Calculated properties

We ran PBE+D3(BJ) on GaInSSe (R3m) and found that its formation energy is -0.55 eV/atom.
When a sheet of CdGeSe3 (R3m) (1 layer) is calculated with r2SCAN meta-GGA (remark: doubtful: it includes the strain energy of another functional's geometry), the formation energy is -0.19 eV/atom.